First-principles data

| formula | space group | functional | result | lab value |
|---|---|---|---|---|
| NiTeO₄ | Imma | r²SCAN+U shifted to the HSE06 gap | refractive index along the a axis at 589 nm 1.88; index of refraction along b at a wavelength of 589 nm 1.98; refractive index nc at 589 nm 2.00 | - |
| PdIr₂S₄ | Pnma | r²SCAN shifted to the HSE06 gap | refractive index along the a axis at 589 nm 4.33; index of refraction along b at a wavelength of 589 nm 4.33; refractive index nc at 589 nm 4.65 | - |
| C12H12CoN8O2 | P21/c | r²SCAN+rVV10 shifted to the HSE06 gap | refractive index n at 14° from [100] (λ = 589 nm) 1.64; index of refraction along b at a wavelength of 589 nm 1.81; principal index of refraction at λ = 589 nm with vibration direction 33° from c 2.10 | - |
| Cs₂TaSBr₅ | I4mm | r²SCAN+rVV10 shifted to the HSE06 gap | refractive index for 589 nm light polarised normal to the c axis 2.07; refractive index nc at 589 nm 2.17 | - |
| SrAuScSe₃ | Cmcm | r²SCAN shifted to the HSE06 gap | refractive index along the a axis at 589 nm 3.19; index of refraction along b at a wavelength of 589 nm 3.11; refractive index nc at 589 nm 3.38 | - |
| Li₃Al₂CrO₆ | C2/m | r²SCAN+U shifted to the HSE06 gap | index of refraction at 589 nm for light polarized perpendicular to the ab-plane 1.75; refractive index along the a axis at 589 nm 1.82; index of refraction along b at a wavelength of 589 nm 1.82 | - |
| monoclinic Sm₂SiO₄Te | - | r²SCAN shifted to the HSE06 gap | principal index of refraction at λ = 589 nm with vibration direction 35° from c 2.29; refractive index n at 40° from [100] (λ = 589 nm) 2.35; index of refraction along b at a wavelength of 589 nm 2.51 | - |
| K₂SnBr₄ | P2₁2₁2 | r²SCAN+rVV10 shifted to the HSE06 gap | refractive index along the a axis at 589 nm 1.98; index of refraction along b at a wavelength of 589 nm 2.01; refractive index nc at 589 nm 2.02 | - |
| Am₃NbO₆ | P2₁/c | r²SCAN shifted to the HSE06 gap | index of refraction along b at a wavelength of 589 nm 2.73; index of refraction at 589 nm for light polarized perpendicular to the ab-plane 3.04; refractive index along the a axis at 589 nm 3.35 | - |
| BiRhF₆ | R3̄ | r²SCAN shifted to the HSE06 gap | refractive index for 589 nm light polarised normal to the c axis 1.77; refractive index nc at 589 nm 1.81 | - |
| LiScPaSe₄ | Imma | r²SCAN+rVV10 shifted to the HSE06 gap | refractive index along the a axis at 589 nm 2.52; index of refraction along b at a wavelength of 589 nm 2.66; refractive index nc at 589 nm 2.67 | - |
| K2IF7 | C2/c | r²SCAN shifted to the HSE06 gap | principal index of refraction at λ = 589 nm with vibration direction 16° from c 1.63; index of refraction along b at a wavelength of 589 nm 1.65; refractive index n at 55° from [100] (λ = 589 nm) 1.66 | - |
| clinokurchatovite CaMgB₂O₅ | - | r²SCAN shifted to the HSE06 gap | index of refraction along b at a wavelength of 589 nm 1.65; principal index of refraction at λ = 589 nm with vibration direction 18° from c 1.67; refractive index n at 30° from [100] (λ = 589 nm) 1.69 | - |
| In₂GaCl₃ | P1̄ | r²SCAN+rVV10 shifted to the HSE06 gap | refractive index n at 45° from [100] (λ = 589 nm) 2.57; refractive index at 589 nm in a direction 38° from the b axis 2.83; refractive index at 589 nm in another direction 45° from the a axis 3.10 | - |
| Rb3TiCl6 | P-1 | r²SCAN+U+rVV10 shifted to the HSE06 gap | refractive index at 589 nm in a direction 41° from the b axis 1.67; principal index of refraction at λ = 589 nm with vibration direction 51° from c 1.68; refractive index n at 28° from [100] (λ = 589 nm) 1.71 | - |
| FrRbAu₄P₂ | I4̄m2 | r²SCAN+rVV10 shifted to the HSE06 gap | refractive index for 589 nm light polarised normal to the c axis 3.46; refractive index nc at 589 nm 4.91 | - |
| C₂₄H₄₆Cl₂P₂Pd | P1̄ | r²SCAN+rVV10 shifted to the HSE06 gap | principal index of refraction at λ = 589 nm with vibration direction 43° from c 1.69; refractive index n at 37° from [100] (λ = 589 nm) 1.73; refractive index at 589 nm in a direction 37° from the b axis 1.80 | - |
| ZnGa2Te4 | P-42m | r²SCAN shifted to the HSE06 gap+SOC | refractive index for 589 nm light polarised normal to the c axis 3.49; refractive index nc at 589 nm 3.54 | - |
| C₁₀H₁₈Cl₃EuN₂O₅ | P1̄ | r²SCAN+rVV10 shifted to the HSE06 gap | refractive index n at 25° from [100] (λ = 589 nm) 1.69; n (λ = 589 nm, E nearly ⊥ ab) 1.82; refractive index at 589 nm in a direction 10° from the b axis 1.89 | - |
| copper sulfate | C2/c | r²SCAN shifted to the HSE06 gap | index of refraction along b at a wavelength of 589 nm 1.66; refractive index n at 43° from [100] (λ = 589 nm) 1.71; principal index of refraction at λ = 589 nm with vibration direction 36° from c 1.77 | CuSO4 (orthorhombic): refractive index = 1.739 (single value listed) |
| BiPoI | P3m1 | r²SCAN+rVV10 shifted to the HSE06 gap | refractive index for 589 nm light polarised normal to the c axis 5.28; refractive index nc at 589 nm 4.43 | - |
| Ba2GeSb4S10 | P42/mbc | r²SCAN+rVV10 shifted to the HSE06 gap | refractive index for 589 nm light polarised normal to the c axis 2.96; refractive index nc at 589 nm 3.13 | - |
| BiIn₂S₄ | P4/nnc | r²SCAN shifted to the HSE06 gap+SOC | refractive index for 589 nm light polarised normal to the c axis 3.01; refractive index nc at 589 nm 3.11 | - |
| NaAg2RhF6 | R-3 | r²SCAN shifted to the HSE06 gap | refractive index for 589 nm light polarised normal to the c axis 1.71; refractive index nc at 589 nm 1.69 | - |